DFT results

- rock-salt CaO with 2 Be for Ca in 16 formula units, one quasi-random cell, stress-free, space group P-1: r2SCAN+rVV10 (remark: not checked against measurements) average bond length d$_{av}$ of Be 1.603 angstrom, shortest Be–X bond (X = any bonded atom) 1.581 angstrom, effective CN of Be atoms 3, max. Be displacement from ideal site 1.12 angstrom, average bond length d$_{av}$ of Ca 2.368 angstrom, shortest Ca–X bond (X = any bonded atom) 2.218 angstrom